Calculated properties

Formula & Case & Functional & Remark & ¹⁷O isotropic hyperfine coupling constant [MHz] & Principal ¹⁷O HFCC (smallest in magnitude) [MHz] & ¹⁷O hyperfine principal value (intermediate in magnitude) [MHz] & Largest-magnitude principal component of the oxygen-17 hyperfine interaction [MHz] \\
\hline
low-density a-InGaZnO$_4$ (ρ = 4.75 g/cm³) & O atom (neighbours In at 2.06 Å (which has 3 O), Ga at 2.12 Å (5 O), In at 2.15 Å (6 O), In at 2.34 Å (5 O); 3.04 Å from the defect) at an O vacancy (charge +1; the missing O was bonded to 1 In, 1 Ga and 1 Zn; nearest metals In at 1.8 Å, Zn at 2.0 Å, Ga at 2.8 Å, In at 3.6 Å and Zn at 4.0 Å) & DFT-r2SCAN & not checked against measurements; a learned potential made the glass; this form is never the stable one in HSE06 & -31.2 & -17.9 & -18.2 & -57.5 \\